DFT results

crystal, space group, system, theory, remark, result
Mo3Al, "Pm-3n, cubic", point defect Mn(Mo), PBEsol on r²SCAN geometries, not checked against measurements, solution energy of Mn relative to bulk Mn and bulk Mo 0.61 eV
"TiN(111), with a full layer of NH in the places of the next N", -, "reaction N-H* + TiI4 → N-TiI3* + HI (first ligand exchange), surface cell area 0.93 nm²", RPBE//r²SCAN+rVV10, not checked against measurements, "E(separated products) − E(separated reactants) 0.88 eV; E(separated products, best site found) − E(separated reactants) 0.19 eV"
m-zirconium dioxide, -, "Nb(Zr)–O(i) pair, charge -2, spin 1/2, about C1 symmetry, nucleus: Zr with 7 O at 2.05 to 2.38 Å, 3.42 Å from the atom with the most spin", PBEsol on HSE06 geometries, -, local spin population from Voronoi analysis 0.009 electrons
amorphous oxide with a metal composition of In:Ga:Zn = 4:1:1, -, "O atom (bonded to 3 In; 3.45 Å from the defect) at an O vacancy holding one H (charge -1; as H on metal; the missing O was bonded to 4 In; nearest metals In at 1.6 Å, In at 2.0 Å, In at 2.3 Å, In at 2.7 Å and In at 3.8 Å)", r²SCAN, "such values missed their lab check; a learned potential made the glass; it may ionize in a larger cell; metals trap two of the electrons, and in HSE06 such forms are almost never as stable as charge +1", ¹⁷O quadrupole coupling constant (C_Q) 4.85 MHz; ηQ 0.64